Task: estimate the r²SCAN result for ordered AgIn₀.₅Ga₀.₅O₂ (P3̄m1).
Answer: E_f -1.31 eV atom⁻¹

Q: What does vdW-DF2 give for Sr₂Sc₂O₅ (P4/mmm)?
A: The E_f is -3.61 eV atom⁻¹.

Task: estimate the RPA@r2SCAN result for MgTi₂TaO₆ (R3).
Answer: E_f -2.92 eV atom⁻¹

Task: estimate the PBEsol result for KHgH₃ (Pm3̄m).
Answer: E_f -0.01 eV atom⁻¹

Q: What does r²SCAN give for InGeP (R3m)?
A: The E_f is 0.08 eV atom⁻¹.

Task: estimate the HSE06 result for Cs₂CuBrCl₆ (I4/mmm).
Answer: E_f -1.07 eV atom⁻¹

Task: estimate the PET-MAD-S 1.6 (machine-learned potential) result for ordered Al₀.₈Ga₀.₂P₀.₆As₀.₄ (Cm).
Answer: E_f -0.65 eV atom⁻¹

Q: What does MACE-MPA-0 (machine-learned potential) give for YRu2GeP (I4mm)?
A: The E_f is -0.89 eV atom⁻¹.

Q: What does MACE-MPA-0 (machine-learned potential) give for SnS (I4/mmm)?
A: The E_f is -0.44 eV atom⁻¹.
When SnS (Pnma) is measured, the formation enthalpy is -100 kJ/mol (298 K).

Q: What does RPA@PBEsol give for Ru₄CoAl₅ (P4/mmm) (remark: doubtful: it includes the strain energy of another functional's geometry)?
A: The E_f is -0.60 eV atom⁻¹.

Task: estimate the HSE06 result for K₂CaPbCl₆ (Fm3̄m).
Answer: E_f -1.90 eV atom⁻¹

Task: estimate the r²SCAN result for In₂Ga₅P₇ (R3m).
Answer: E_f -0.45 eV atom⁻¹

Q: What does PET-OMat-S (machine-learned potential) give for Sc₇P₃ (P6₃mc)?
A: The E_f is -0.97 eV atom⁻¹.

Q: What does r²SCAN give for Na₄AuI₂Cl (P1̄)?
A: The E_f is -1.32 eV atom⁻¹.

Task: estimate the SevenNet-0 (machine-learned potential) result for MgCu₄P₂ (R3̄m).
Answer: E_f -0.20 eV atom⁻¹

Task: estimate the LDA result for NaSnF₂Cl (P2₁/m) (remark: doubtful: it includes the strain energy of another functional's geometry).
Answer: E_f -2.32 eV atom⁻¹

Task: estimate the r²SCAN result for Co₄Pt₄Ni (I4/mmm) (remark: doubtful: it includes the strain energy of another functional's geometry).
Answer: E_f -0.09 eV atom⁻¹

Task: estimate the HSE06 result for ordered Hg₀.₆Cd₀.₄S (R3m).
Answer: E_f -0.43 eV atom⁻¹

Q: What does HSE06 give for RuZn₇ (Fm3̄m) (remark: doubtful: it includes the strain energy of another functional's geometry)?
A: The E_f is -0.09 eV atom⁻¹.

Task: estimate the r²SCAN result for 2H-BaNiO₃.
Answer: E_f -1.96 eV atom⁻¹

Task: estimate the PET-OMat-S (machine-learned potential) result for SrPt3B (P4mm).
Answer: E_f -0.61 eV atom⁻¹

Q: What does PBEsol give for Gd₂HgPtAl₈Ge₄ (C2/m)?
A: The E_f is -0.48 eV atom⁻¹.

Task: estimate the HSE06 result for KBaP (F4̄3m).
Answer: E_f -0.78 eV atom⁻¹

Q: What does r²SCAN give for Sn4PbSi3 (Amm2)?
A: The E_f is 0.21 eV atom⁻¹.

Q: What does r2SCAN+rVV10 give for SbScSeTe2 (R3m) (remark: doubtful: it includes the strain energy of another functional's geometry)?
A: The E_f is -0.89 eV atom⁻¹.

Q: What does LDA give for ordered AlAs₀.₂Sb₀.₈ (I4̄)?
A: The E_f is -0.22 eV atom⁻¹.

Task: estimate the HSE06 result for Ba2IrRhBi2F2 (P-4m2) (remark: doubtful: it includes the strain energy of another functional's geometry).
Answer: E_f -1.79 eV atom⁻¹

Task: estimate the PBEsol result for Ti₃Pb (I4/mmm).
Answer: E_f -0.10 eV atom⁻¹

Task: estimate the r²SCAN result for NbMoB (Cmcm).
Answer: E_f -0.56 eV atom⁻¹

Q: What does WC give for Ba₃Ag₂Bi₄ (C2/m) (remark: doubtful: it includes the strain energy of another functional's geometry)?
A: The E_f is -0.62 eV atom⁻¹.

Q: What does TPSS give for ordered Mg₀.₂₅Hg₀.₅Zn₀.₂₅Te (P3m1) (remark: doubtful: it includes the strain energy of another functional's geometry)?
A: The E_f is -0.37 eV atom⁻¹.

Q: What does vdW-DF2 give for ordered GaSn₀.₅Ge₀.₅SbTe₄ (Pm) (remark: doubtful: it includes the strain energy of another functional's geometry)?
A: The E_f is -0.04 eV atom⁻¹.